DFT results

At the PET-OMAD-S (machine-learned potential) level, a (110)-oriented AuPd4Nb5 surface (P4/mmm, tetragonal) (7.9 Å thick) shows a surface energy γ of 2.2 J/m².

At the r²SCAN+SOC level, the (100) surface of La2NBi (P4/nmm) (11.9 Å film) (remark: doubtful: it includes the strain energy of another functional's geometry) shows a surface energy γ of 0.9 J/m².

At the r²SCAN-L level, a (110)-oriented thallium hexafluorogermanate surface (Fm-3m, cubic) (12.0 Å thick) (remark: doubtful: it includes the strain energy of another functional's geometry) shows a surface energy γ of 0.1 J/m².

At the Stillinger-Weber (force field) level, a (100)-oriented cadmium(II) telluride surface (Pmmn, orthorhombic) (11.5 Å thick) shows a surface energy γ of 0.4 J/m².

According to PBEsol+D3(BJ), a (001)-oriented zinc diarsenide surface (P43212, tetragonal) (19.3 Å thick) (remark: doubtful: it includes the strain energy of another functional's geometry) has a surface energy γ of 0.7 J/m².

At the r2SCAN level, the (010) surface of Pt5Ag (Cmmm) (11.8 Å film) shows a surface energy γ of 2.0 J/m².

According to PBEsol, a (110)-oriented chalcopyrite SnMgSb2 surface (6.9 Å thick) has a surface energy γ of 0.5 J/m².

According to HSE06, a (101)-oriented WNb4Si3 surface (I4/mcm, tetragonal) (11.2 Å thick) (remark: doubtful: it includes the strain energy of another functional's geometry) has a surface energy γ of 2.5 J/m².

At the PBEsol level, a (11-20)-oriented Al2NbZr3C2 surface (P3m1, trigonal) (4.8 Å thick) shows a surface energy γ of 2.3 J/m².

At the r²SCAN+D3(BJ)-ATM level, a (11-20)-oriented In2CaGe2 surface (P-3m1, trigonal) (6.6 Å thick) (remark: doubtful: it includes the strain energy of another functional's geometry) shows a surface energy γ of 0.9 J/m².

At the rev-vdW-DF2 level, the (100) surface of Hf3CSb (Cmcm) (7.0 Å film) (remark: doubtful: it includes the strain energy of another functional's geometry) shows a surface energy γ of 2.2 J/m².

At the HSE06 level, a (001)-oriented Ni3CoFe surface (Cmcm, orthorhombic) (5.2 Å thick) (remark: doubtful: it includes the strain energy of another functional's geometry) shows a surface energy γ of 2.0 J/m².

At the PBEsol level, a (10-11)-oriented PtIr surface (R-3m, rhombohedral) (4.7 Å thick) shows a surface energy γ of 2.4 J/m².

According to SevenNet-l3i5 (machine-learned potential), a (001)-oriented VTiO4 surface (P21/m, monoclinic) (17.9 Å thick) has a surface energy γ of 0.7 J/m².

According to r2SCAN, a (11-20)-oriented In2AuNi surface (P-3m1, trigonal) (6.2 Å thick) has a surface energy γ of 1.0 J/m².

At the PBEsol level, a (100)-oriented lead tetroxide surface (Pbam, orthorhombic) (6.8 Å thick) shows a surface energy γ of 0.3 J/m².